Calculated properties

Within PBEsol, Ir3Cd7 in Im-3m (-1% biaxial strain in the (111) plane) is found to have a computed E_gap of 0.0 eV.
Within PBEsol, Ga2CrTeO8 in Cmmm (constrained to the In2CrTeO8 lattice) is found to have a computed E_gap of 0.0 eV.